First-principles data

Si diffusion along the coincidence interface of Mo(001) with TiN(001), matched at 8:9 surface cells, rotated by 45°, TiN strained by -0.7% and -0.7% / RPBE (remark: the same calculation in r2SCAN missed its lab check; an idealized interface) / E_m of the substitutional Si–Mo vacancy pair along [010] 2.51 eV / E_m of the substitutional Si–Mo vacancy pair along [-100] 2.51 eV / Si interstitial(cy) migration barrier along [010] 2.23 eV / Si interstitial(cy) migration barrier along [-100] 2.23 eV
Si diffusion along the coincidence interface of Mo(110) with Ta-terminated WC-type TaN(0001), matched at 15:14 surface cells, rotated by 0.4°, TaN strained by 1.4% and -0.7% / DFT-PBEsol (remark: the same calculation in r2SCAN missed its lab check; an idealized interface) / E_m of the substitutional Si–Mo vacancy pair along [-111] 1.57 eV / E_m of the substitutional Si–Mo vacancy pair along [1-12] 1.30 eV / Si interstitial(cy) migration barrier along [1-12] 2.35 eV